When Sb substituting for Si at the Σ3 (111)[1-10] symmetric tilt grain boundary in fluorite NiSi2 (one solute atom per 0.88 nm²) is calculated with r2SCAN meta-GGA (remark: not checked against measurements), the E_seg at the most stable segregation site, relative to a substitutional site in bulk NiSi2 (negative if bound) is -1.89 eV.